[r²SCAN on r²SCAN+rVV10 geometries] bare (100)-oriented germanium surface with asymmetric dimers in a primitive (2×2) pattern, N atom (in C9H24HfN3; bonded to 2 C and Hf, and to Ge of the surface; one of 2 alike) of the adsorbed product of the step Hf(NEtMe)4 → Hf(NEtMe)3* + NEtMe*, coverage 0.78 per nm² (remark: the product may have lower forms): ground-state Bader charge of N = -1.28 e, final-state partial charge on N from Bader analysis, including the charge of the core hole = -1.21 e, increase in the adsorbate's Bader electron population with the core hole (an overestimate of the charge transfer) = 0.36, spread of the N 1s initial-state shifts across like atoms (highest minus lowest) = 0.06 eV
[LAK on r²SCAN geometries] amorphous 1:4:1 indium-gallium-zinc oxide, In atom (bonded to 6 O at 2.10 to 2.50 Å), defect-free, quenched sample 1 (remark: such values missed their lab check, which had only other elements; a learned potential made the glass): ¹¹⁵In quadrupolar coupling constant C_Q = -240 MHz
[hybrid DFT (HSE06)] beta-ditantalum hydride, r2SCAN structure, axes a < b < c: Sharvin conductance per unit area through the (001) plane = 0.725 ×10¹⁵ S/m², Sharvin conductance per unit area through the (100) plane = 0.888 ×10¹⁵ S/m², Sharvin conductance per unit area through the (010) plane = 0.738 ×10¹⁵ S/m², Sharvin conductance per unit area through the (110) plane = 0.819 ×10¹⁵ S/m², Sharvin conductance per unit area through the (101) plane = 0.828 ×10¹⁵ S/m², Sharvin conductance per unit area through the (011) plane = 0.783 ×10¹⁵ S/m²
[B2GP-PLYP-D3(BJ)//ωB97X-D3(BJ)] gaseous IrMeF2, name: difluoro(methyl)iridium (remark: the singlet is spin-contaminated, so the true gap is probably about twice this): ΔE(triplet → singlet) excluding zero-point energy = 0.39 eV
[RPBE//r²SCAN+rVV10] pristine monoclinic HfO2(001), etch step CH3F(g) → CH3 (on 1 O) + F (on 2 Hf) (CH3F breaking its C-F bond), 1.06 nm² cell (remark: not checked against measurements; the surface is metastable, as it has a lower form): adsorption energy of the reactant in the initial state, negative when bound = -0.11 eV, product energy with respect to the separated reactants = -1.61 eV
[DFT (r2SCAN)] diamond cubic silicon (Fd-3m, No. 227), interstitial carbon atom adjacent to an interstitial nitrogen atom (C_{i}–N_{i}), charge -1, Cs symmetry, local vibrational mode: the 5th highest of 6, mostly of atoms other than the defect's N and C: harmonic frequency ω = 591 cm-1, localised-mode wavenumber in the harmonic approximation for ¹⁵N rather than ¹⁴N on the defect's N site = 590 cm-1
[RPBE//r²SCAN+rVV10] α-AlF3(01-12) at the pentacoordinated surface site, reaction Al(py)2* + 3 F* → Al vacancy + AlF3(py)2(g) (py = pyridine) at a top Al atom (originally bonded to 5 F), 1.92 nm² cell (remark: not checked against measurements; a state may be metastable): energy required for desorption of the etch product = 0.99 eV
[hybrid DFT (HSE06)] V3CAs (Cmcm, No. 63), r2SCAN structure, axes a < c < b: Sharvin conductance per unit area through the (111) plane = 0.609 ×10¹⁵ S/m²